Calculated properties

1. AlNbCN (P3m1, trigonal), neutral aluminum vacancy defect, 36-atom supercell: r²SCAN average outward displacement of the defect's nearest neighbors 0.313 Å, largest displacement of a host atom 0.340 Å
2. Ge6Si5C3 (Cm, monoclinic), neutral silicon vacancy defect (site 5 of 5), 28-atom supercell: r²SCAN average outward displacement of the defect's nearest neighbors -0.513 Å, largest displacement of a host atom 1.689 Å
3. AuInBi (P3m1, trigonal), neutral bismuth-on-indium antisite (site 3 of 3), 36-atom supercell: r²SCAN average outward displacement of the defect's nearest neighbors 0.088 Å, largest displacement of a host atom 0.266 Å
4. La2PdAgGe2 (P-6m2, hexagonal), neutral palladium vacancy defect, 24-atom supercell: r²SCAN average outward displacement of the defect's nearest neighbors 0.050 Å, largest displacement of a host atom 0.050 Å